optB88-vdW on rev-vdW-DF2 geometries gives an ordered monolayer of the carboxylic acid C11H5F17O2 (R-COOH → RCOO* + H*, R = 1H,1H,2H,2H-perfluorodecyl, H* on a surface anion) on clean TiO<sub>2</sub> anatase (101) (2.58 molecules per nm², 1 per cell) (remark: this kind of calculation missed its lab check; such changes were mostly too negative) a change in work function on coating (the step in the vacuum level, with no band bending) of -0.57 eV.